crystal & symmetry & method & atomic volume [Å³ per atom] \\
\hline
PbAg2Se2Te & Cmc21, #36 & PET-OMat-S (machine-learned potential) & 32 \\